Computed values

[r2SCAN+rVV10] S2 Se1 Te1 W2 (P3m1), neutral point defect V(S) (site 1 of 4), 36-atom supercell: mean outward NN displacement Δr around the defect = -0.005 Å, maximum host-atom displacement = 0.078 Å
[DFT (r2SCAN)] Fe1 Hf1 Mn1 Si2 (I-4m2), neutral point defect Hf(Fe), 25-atom supercell: mean outward NN displacement Δr around the defect = 0.156 Å, maximum host-atom displacement = 0.156 Å
[DFT (r2SCAN)] YbPtSb (F-43m), neutral Yb-on-Pt antisite, 24-atom cell: mean outward NN displacement Δr around the defect = 0.110 Å, maximum host-atom displacement = 0.118 Å
[DFT (r2SCAN)] Au1 In2 Ni3 (P-6m2), neutral point defect In(Ni), 36-atom supercell: mean outward NN displacement Δr around the defect = 0.117 Å, maximum host-atom displacement = 0.268 Å
[DFT (r2SCAN)] Pd4 Sb4 Zr3 (I-42m), neutral point defect V(Zr) (site 1 of 2), 33-atom supercell: mean outward NN displacement Δr around the defect = -0.049 Å, maximum host-atom displacement = 0.099 Å
[DFT (r2SCAN)] Pt2 Rh1 Ru3 (P3m1), neutral point defect V(Rh), 54-atom supercell: mean outward NN displacement Δr around the defect = -0.042 Å, maximum host-atom displacement = 0.070 Å
[DFT (r2SCAN)] Al2 Ga3 In3 N8 (Pm), neutral point defect In(Ga) (site 3 of 3), 32-atom supercell: mean outward NN displacement Δr around the defect = 0.132 Å, maximum host-atom displacement = 0.152 Å
[DFT (r2SCAN)] Hf2NbC3 (I4/mmm), neutral Hf vacancy, 30-atom cell: mean outward NN displacement Δr around the defect = 0.083 Å, maximum host-atom displacement = 0.137 Å
[DFT (r2SCAN)] Cu4 Mg1 Y1 (F-43m), neutral point defect V(Y), 24-atom supercell: mean outward NN displacement Δr around the defect = -0.080 Å, maximum host-atom displacement = 0.442 Å
[hybrid DFT (HSE06)] Ga3AlN4 (R3m), neutral Ga vacancy (site 2 of 3), 32-atom cell: mean outward NN displacement Δr around the defect = 0.197 Å, maximum host-atom displacement = 0.258 Å
[DFT (r2SCAN)] Ge1 Hf1 Ti1 (P31m), neutral point defect V(Ge) (next to 6 Hf and 3 Ti), 27-atom supercell: mean outward NN displacement Δr around the defect = 0.001 Å, maximum host-atom displacement = 0.084 Å
[r2SCAN+D3(BJ)] Br1 Cl3 Nb1 (C2/m), neutral point defect V(Cl) (2-fold site), 30-atom supercell: mean outward NN displacement Δr around the defect = 0.260 Å, maximum host-atom displacement = 0.427 Å